Task: estimate the SevenNet-l3i5 (machine-learned potential) result for HfSi2GeO8 [Cmm2] (remark: without LO-TO splitting).
Answer: highest phonon wavenumber at q = 0 (without LO–TO splitting) 862 cm-1

Task: estimate the Stillinger-Weber (force field) result for Hg3ZnSe4 [I-42m].
Answer: atomic volume 26.7 Å³ per atom